DFT results

r²SCAN run on tetragonal Zr5Ni4Al (space group P4/m), r2SCAN structure finished: mean Fermi velocity vF = 2.96 ×10⁵ m/s
optB88-vdW//rev-vdW-DF2 run on the reaction CH2C(O)CHO* + O* → CH2C(O)CO* + OH* on Cu(111) (remark: not checked against measurements) finished: reaction energy E_rxn, non-interacting separate adsorbates = 0.04 eV
PBEsol on HSE06 geometries run on α-Al2O3, Al vacancy (VAl), charge +1, spin 1, about C1 symmetry (remark: the state is in doubt) finished: net spin magnetization summed over all Al sites = -0.01 electrons, net spin magnetization summed over all O sites = 2.01 electrons
LC-ωPBE-D3(BJ)/SMD//B3LYP-D4 with no outer waters and a literature proton hydration energy run on aqueous equilibrium [CeF5]²⁻ + H2O ⇌ [CeF5(OH)]³⁻ + H⁺ (remark: the same calculation in ωB97M-V/SMD missed its lab check; the method's mean absolute error on like measurements is 4.1 log units) finished: ionisation constant pKa at 25 °C = 22.2
PBE0-D3(BJ) run on gas-phase reaction Zn(acac)2(OMe2) → Zn(acac)2 + Me2O, acac: acetylacetonato (remark: a ligand is only loosely held) finished: reactant Zn-O distance to the leaving group = 2.519 angstrom, total bond order to the leaving ligand (Wiberg-Mayer analysis) = 0.05, net Bader charge on the leaving group in the reactant = 0.02 e, De (frozen fragment geometries) = 35 kJ mol⁻¹
TASK run on a Si vacancy near the interface of SiO2 on the polar faces of 4H-SiC, 5.8 Å into the 4H-SiC from interface 1, the Si face, (0001), of 4H-SiC against SiO2, at a site bonded to 4 C (remark: one site in one model; the defect moves or rebonds away from this site; the same calculation in HSE06 missed its lab check) finished: effective correlation energy U (negative for negative-U behavior), charge state +1 = 0.68 eV, effective correlation energy U (negative for negative-U behavior), charge state 0 = -0.34 eV, effective correlation energy U (negative for negative-U behavior), charge state -1 = 0.54 eV
PBE0-D3(BJ)//ωB97X-D3(BJ) run on Rh(O)H + H channel of gas-phase Rh(O)H2 dissociation (remark: not checked against measurements) finished: 0 K bond dissociation energy = 2.39 eV
r²SCAN run on amorphous InGaZnO4, Zn atom (bonded to 4 O; 3.25 Å from the defect) at an O vacancy (charge +2; the missing O was bonded to 2 In, 1 Ga and 1 Zn; nearest metals Zn at 2.5 Å, In at 2.5 Å, Ga at 2.7 Å, In at 2.8 Å and Zn at 3.1 Å) (remark: not checked against measurements; a learned potential made the glass; without the cell's charged background, about 0.2 eV higher per unit of positive charge; with the core hole its sign may differ) finished: Zn 1s binding energy shift in the initial-state approximation, relative to the Zn mean in the pristine film = -0.05 eV, initial-state Zn 1s core-level shift (CLS) from the same atom's binding energy in the pristine structure = 0.07 eV
PBEsol run on orthorhombic Ca3Zr2O7 (space group Cmc2_1) (remark: not checked against measurements) finished: low-frequency dielectric constant (at 0 K) = 25.6
RPBE//rev-vdW-DF2 run on elementary step WHCl4* + * → WCl4* + H* on W(110) finished: forward barrier Ea,fwd, referenced to the adsorbed reactant = 0.54 eV
r²SCAN+rVV10 run on clean Mo(110), full inhibitor layer of tris(dimethylamino)(methyl)silane (bound by SiMe(NMe2)3 → SiC5H15N2* + C2H6N*), 1.54 nm² cell, 1.3 molecules per nm² finished: average length of the Si–Mo bonds anchoring the molecules to the surface = 2.52 angstrom, average length of the N–Mo bonds anchoring the molecules to the surface = 2.34 angstrom, mean Bader charge summed over the atoms of a molecule's largest adsorbed fragment = -0.49 e, difference in cell dipole moment, inhibited minus uninhibited surface (positive if its positive end points outward) = 1.66 e Å
ωB97M-V//PBE0-D3(BJ) run on gas-phase reaction CHCCHCHCHO → CHCHCCH + HCO (remark: not checked against measurements) finished: 298 K enthalpy of reaction = 413.6 kJ mol⁻¹
harmonic transition-state theory on optB88-vdW//rev-vdW-DF2 run on elementary step CHCHO* + * → C2H2* + O* on Rh(111) (remark: the same calculation in rev-vdW-DF2 missed its lab check on barriers) finished: log10 of the rate constant of the forward reaction in s⁻¹ at 200 °C = -0.4, log10 of the rate constant of the forward reaction in s⁻¹ at 300 °C = 1.8, log10 of the rate constant of the forward reaction in s⁻¹ at 400 °C = 3.5, log10 of the backward rate constant in site⁻¹ s⁻¹ at 300 °C and unit coverages = -0.3
r²SCAN+rVV10//rev-vdW-DF2 run on the reaction Ru(cyclo[CCHCHCHCHCH])(chd)* → Ru(chd)* + cyclo[CCHCHCHCHCH]* on Al-terminated RuAl(100), chd: 1,3-cyclohexadiene (remark: this method puts whole depositions too far uphill) finished: reaction energy E_rxn, non-interacting separate adsorbates = 0.34 eV
B2GP-PLYP-D3(BJ)//ωB97X-D3(BJ) run on gas-phase dissociative ionization e⁻ + Hf(NMe2)3(OEt) → Hf(NMe2)2(OEt) + NMe2⁺ + 2 e⁻ (remark: not checked against measurements; a ground state's spin is unsure; the ion is taken intact, though it has a lower isomer) finished: thermodynamic threshold energy at 0 K = 12.96 eV
r²SCAN+rVV10 run on antipolar ZrO2 (orthorhombic, Pbca, No. 61) with cation-site occupancies of 6.25% Al and 6.25% Gd and a compensating O-site vacancy fraction of 3.12%, stress-free, one quasi-random Zr28Al2Gd2O62 cell finished: Al effective coordination number = 5.5, average bond length of Al = 1.933 angstrom, Zr effective coordination number = 6.6, average bond length of Zr = 2.139 angstrom, Gd effective coordination number = 6.4, average bond length of Gd = 2.310 angstrom